Computed values

crystal  system  functional  remark  A_iso(11B) of the atom with the highest spin population, q = +1 [MHz]
an N vacancy with added H near the interface of h-BN on monolayer WSe2  1.9 Å into the h-BN from interface 1  HSE06+D3(BJ)  one site in one model; its depth differs with its charge; this method missed its lab check  138.9